DFT results

Compound  Space group  System  Functional  Remark  Adsorption energy per Cl atom relative to ½ Cl2 (negative = bound, no ZPE) [eV]
Mo  Im-3m  free-standing 0.73 nm thick (111) film, 8 atomic layers, with 5.8 Cl atoms/nm² adsorbed in an ordered layer on the top face  PBEsol on rescaled r2SCAN geometries  not checked against measurements  -3.15
ruthenium  P6_3/mmc, no. 194  freestanding 0.7 nm (10-10) film, 6-layer slab, Ru-terminated on both sides with an as-cut outer interlayer spacing of 0.78 Å, ordered Cl adlayer on the top surface at 8.7 atoms/nm²  PBEsol on rescaled r2SCAN geometries  not checked against measurements; the adsorbed atoms are so close that they probably repel and overlap  -1.72
MoSi2  I4/mmm  free-standing 1.17 nm thick (001) film, 9 atomic layers, both faces Si-terminated and cut 1.29 Å above the next Mo layer, with 9.7 Cl atoms/nm² adsorbed in an ordered layer on the top face  PBEsol on rescaled r2SCAN geometries  not checked against measurements; the adsorbed atoms are so close that they probably repel and overlap  -2.07
NiAl  Pm-3m  free-standing 1.21 nm thick (110) film, 6 atomic layers, with 8.6 Cl atoms/nm² adsorbed in an ordered layer on the top face  r2SCAN  not checked against measurements; the adsorbed atoms are so close that they probably repel and overlap  -1.74